Simulation summary

* monoclinic ZrO2 (space group P21/c), Ta replacing Zr paired with N replacing O, charge +1, spin 1/2, on the O site with 3 Zr at a mean 2.09 Å, about C1 symmetry: HSE06 (remark: this charge is never the stable one) net unpaired spin on all nitrogen atoms combined 0.84 electrons, net unpaired spin on all oxygen atoms combined 0.18 electrons, net unpaired spin on all tantalum atoms combined -0.01 electrons, net unpaired spin on all zirconium atoms combined -0.01 electrons
* Si2N2O (space group Cmc21), Ni replacing Si, charge 0, spin 2, about C1 symmetry: DD-PBE0 on HSE06 geometries net unpaired spin on all nitrogen atoms combined 1.58 electrons, net unpaired spin on all nickel atoms combined 2.09 electrons, net unpaired spin on all oxygen atoms combined 0.26 electrons, net unpaired spin on all silicon atoms combined 0.06 electrons
* beta-Si3N4 (space group P63/m), vanadium (V, which isn't a vacancy) on Si's site, charge 0, spin 1/2, about Cs symmetry: PBEsol on HSE06 geometries net unpaired spin on all nitrogen atoms combined 0.04 electrons, net unpaired spin on all silicon atoms combined 0.05 electrons, net unpaired spin on all vanadium atoms combined 0.91 electrons